DFT results

the MgAl2N2(11-20) surface [R-3m, rhombohedral] (4.5-Å-thick slab) was studied in PET-OMat-S (machine-learned potential), where its surface energy equals 1.8 J/m2.
Within HSE06, a sheet of Al2TeSe is found to have a theoretical widest gap near the Fermi level of 2.414 eV and a theoretical gap between filled and empty levels of 2.414 eV.
Within PBE, the rutile IrO2(100) surface (4.5-Å-thick slab) is found to have a work function of 6.0 eV.
The (110) surface of Hg2SeTe [Pmc21] (3.9 Å film) was studied in PBE+D3(BJ), where its electron affinity equals 4.2 eV.